Computed values

SiHMe3 adsorbed on Si0.5Ge0.5(100)-(2×1), with one H on each dimer atom, coverage 0.82 per nm², intact; r²SCAN+rVV10 (remark: one random arrangement of the alloy); deformation energy of the surface: 0.00 eV; adsorbate deformation energy: 0.00 eV; adsorbate-surface interaction energy E_int at the adsorbed geometry: -0.31 eV; non-local dispersion part of the adsorption energy: -0.24 eV
bare monoclinic-phase HfO2 (-111) substrate, surface Hf atom (bonded to 6 O, and to S of the adsorbate; 1.1 Å below the adsorbate-free surface's top heavy atom) beside intact adsorbed H2S, θ = 0.76 nm⁻²; r²SCAN on r²SCAN+rVV10 geometries (remark: at best metastable, as a reacted form is lower); Bader effective charge of hafnium in the ground state: 2.62 e; Bader charge of Hf with the core hole (hole charge included): 2.72 e
the gas-phase reaction Si(OMe)4 + H2S → Si(OMe)3(SH) + MeOH; transition-state theory on r²SCAN-D4//PBE0-D3(BJ) (remark: not checked against measurements; the barrier from the reactants' complex may be much higher); log10 of the rate per molecule in s⁻¹ at a co-reactant partial pressure of 100 Pa and 200 °C: -11.1; log10 of the rate per molecule in s⁻¹ at a co-reactant partial pressure of 100 Pa and 300 °C: -8.8; log10 of the rate per molecule in s⁻¹ at a co-reactant partial pressure of 100 Pa and 400 °C: -7.2
gaseous La(OH)3, name: trihydroxolanthanum; r²SCAN-D4//ωB97X-D3(BJ) (remark: not checked against measurements); ionisation energy (vertical): 9.24 eV; adiabatic IP: 8.77 eV; E(neutral) − E(anion) with both at the neutral equilibrium geometry: 0.25 eV; adiabatic electron affinity (EA_a): 0.33 eV; anion vertical detachment energy: 0.46 eV
bare (100)-oriented silicon surface with asymmetric dimers in a primitive (2×2) pattern, C atom (bonded to 3 H and N; C-N 1.46 Å) of intact adsorbed HfCp(NMe2)3, θ = 0.85 nm⁻²; r²SCAN ΔSCF on r²SCAN+rVV10 geometries (remark: its lab check passed, but had no case like this; partly dissociated, with a bond stretched by over 18%); C 1s BE (vs. E_vac of the adsorbate-free surface, one-point calibration to experiment): 290.60 eV
tetragonal P4mm PbTiO3(001) ferroelectric capacitor with Pt(001) electrodes under short-circuit boundary conditions, 21 cation planes thick, ending in TiO2, fcc Pt strained to fit the film, abrupt single-domain model; r²SCAN+rVV10 (remark: not checked against measurements); zero-field P_⊥ of the film-center structure: 87.9 μC cm⁻²; electric displacement field at the center of the film: 87.2 μC cm⁻²; perpendicular strain ε_⊥ at the centre of the film, measured from bulk with the same in-plane lattice: -0.5 %; mean out-of-plane polar cation–anion off-centring in the bulk material: 0.41 Å
boron-doped wurtzite AlN (8.33% of cation sites), (0001) film, biaxial strain ε = -1%, one quasi-random cation arrangement in an Al44B4N48 cell; DFT-LDA (remark: the same calculation in r2SCAN+rVV10 missed its lab check); electromechanical coupling factor kt²: 4.9 %
Σ59 (7-13)[11-2] symmetric tilt grain boundary in fluorite CoSi2; r²SCAN + Landauer transport (remark: this method missed its lab check on pure metals' clean boundaries; a lower structure may exist); Sharvin-corrected specific resistance: 2.02 fΩ m²; mean electron reflection probability: 61.7 %; area-normalised Landauer conductance, G/A: 0.3056 ×10¹⁵ S/m²
gas-phase ligand exchange Ru(C2H5)Cp(CO)2 + Si2H6 → RuHCp(CO)2 + CH3CH2SiH2SiH3; ωB97M-V//ωB97X-D3(BJ) (remark: not checked against measurements; part of the path wasn't followed, so the barrier may be higher); activation enthalpy ΔH‡ at 298 K for the singlet pathway from isolated reactants: 173.5 kJ/mol
tetragonal dimolybdenum nitride (space group I41/amd), gold atom occupying a nitrogen lattice site; DFT (r2SCAN) (remark: not checked against measurements; the host's order may not be its lowest; the perfect host can distort, which makes this less sure); dissolution energy of Au with bulk Au and N2 as reference states: 7.15 eV
the gas-phase reaction CH3CH2SH + Si(OCH3)(OSiH3)3 → CH3OH + Si(OSiH3)3(SCH2CH3), second reactant: a molecular model of a methoxy group; surface modeled: silica; transition-state theory with Eckart tunneling on ωB97M-V//ωB97X-D3(BJ) (remark: not checked against measurements); log10(k_∞/cm³ molecule⁻¹ s⁻¹) at 100 °C: -34.8; log10(k_∞/cm³ molecule⁻¹ s⁻¹) at 200 °C: -31.0; log10(k_∞/cm³ molecule⁻¹ s⁻¹) at 300 °C: -28.5; log10(k_∞/cm³ molecule⁻¹ s⁻¹) at 400 °C: -26.7
the aqueous cleavage of the B-O bond of B(OH)2-OSi(OH)3 (a cluster model of borosilicate glass) by acid hydrolysis with H3O⁺, 3 further explicit waters, etchant at 1 mol/L, an alternative to the lowest path found, associative path; DLPNO-CCSD(T)/CBS//B3LYP-D4 plus ωB97M-V/SMD solvation (remark: this method missed its lab check; probably too high, as the hydronium must stay beside the bond); maximum Gibbs energy rise from the reactants or any minimum to a later transition state at 25 °C: 86.8 kJ/mol